Computed values

L12 NiFe₃, (111) slab, 8.0 Å thin film by PBEsol → work function 5.10 eV
TaFeTe₃ in P2₁/m, no. 11, 2D slab, layer count 2 by PBEsol+DMFT → calculated band gap 0.00 eV
Fe2Ir in C2/m, (110) surface, 5.3 Å film by LDA (remark: doubtful: it includes the strain energy of another functional's geometry) → surface energy 3.75 J/m²
SnPd₄ in Fdd2, no. 43, (100) slab, 9.6 Å thin film by MACE-MPA-0 (machine-learned potential) (remark: doubtful: the cells may differ in a second way, such as a distortion that only some of them made, so their differences needn't come from the stated change) → surface energy 1.01 J/m²
Ge₃Si₂C in P3m1, no. 156, Al replacing Si (site 1 of 2), 1 out of 18 by HSE06 (remark: doubtful: it includes the strain energy of another functional's geometry) → substitution energy 0.61 eV
Ta₂NiF₁₂ in P1̄, no. 2 by rVV10 → shear modulus (Hill average) 16.35 GPa, Young's modulus (Hill average) 39.50 GPa, largest spin moment on one atom 1.719 μB, Poisson's ratio (Hill average) 0.208
L12 NbRu3 in Pm-3m, Ag substituting for Ru, 1 in 24 by HSE06 → density of states within about 0.4 eV of the Fermi level 0.786 states/eV per atom
Al₂CuNiIr₂Zr₂ in P4̄m2, no. 115 by r²SCAN → lattice constant a 4.419 Å, lattice constant c 6.281 Å
Ga₂ZnRh₄Mg in P4/mmm, no. 123, Hg replacing Zn, 1 out of 4 by r²SCAN → density of states within about 0.4 eV of the Fermi level 0.299 states/eV per atom
Co₂Y₂Mg₃ in Cmmm, no. 65, (100) slab, 3.7 Å thin film by BLYP+SOC → work function 3.01 eV
LaYS₃ (lanthanum yttrium sulfide) in P2₁/m, no. 11, P replacing S (5-fold site), 1 out of 24 by PBEsol → net spin moment of the cell 1 μB, largest spin moment on one atom 0.421 μB
Ti₃ZrTe₈, neutral Ti-site vacancy in a sheet, 36-atom simulation cell by PBEsol → work function 5.00 eV
Ba2Sr3Ca4 in C2/m by r²SCAN → shortest distance between two atoms 3.968 Å
SnInPt₄Ba₂ in P3̄m1, no. 164 by PBEsol → lowest optical phonon at the zone centre (negative if imaginary) 25.37 cm⁻¹
ilmenite-type ZnSnO3 in R-3, (10-11) surface, 17.5 Å film by PBEsol → electron affinity 5.52 eV
ScPSe in P4/nmm, As substituting for P, 12.5% As by PBEsol → lattice constant a 3.587 Å, lattice constant c 8.211 Å, change in volume per atom 1.097 %